{"compound": "Ca2Mn2Rh2AsP3", "space_group": "C2", "method": "optB86b-vdW", "remark": "doubtful: it includes the strain energy of another functional's geometry", "energy of mixing from CaMnRhP2 and CaMnRhAs2 in the I-4m2 structure [meV/atom]": 3.134}